According to DFT-PBEsol, the (010) face of CaMnF6 (space group C2/m, no. 12) (8.6 Å thin film) has a VBM depth below vacuum of 6.99 eV.

According to vdW-DF2, the (010) face of KO3I (space group P21/m, no. 11) (6.4 Å thin film) has a VBM depth below vacuum of 6.66 eV.

At the DFT-PBEsol level, the (100) face of monoclinic lutetium(III) oxide (17.9 Å thin film) shows a VBM depth below vacuum of 5.31 eV.

In the lab, MoTe2 (P63/mmc) shows an ionisation energy of 4.9 eV ((0001) face, photoemission). According to DFT (LDA), a sheet of MoTe2 (space group P-6m2) (4 layers) has a VBM depth below vacuum of 5.07 eV.